DFT results

compound	system	method	remark	result
reaction Rh(C2H4)2(acac)* → Rh(CH3C(O)CHC(CH2)O)(C2H4)2* + H* on Rh(111) precovered with 7.6 CO per nm²	1.57 nm² cell, acac: acetylacetonate	rev-vdW-DF2	this method missed its lab check on clean surfaces' barriers; any barrier to entering the layer is left out	energy of the transition state relative to the gas-phase reactant -1.21 eV
p(2×2) asymmetric-dimer phase of bare Si(100)	gain peak (mostly the rock of CH3 bonded to N; the higher in wavenumber of 2 such) in the infrared difference spectrum (after less before, reacting groups only, field normal to the surface, 20 cm-1 line width) of the step HfCp(NMe2)3 → Hf(C5H5)(NMe2)2* + NMe2*, 1.2 nm² surface cell	r2SCAN+rVV10	the product may have lower forms	harmonic wavenumber 1265 cm-1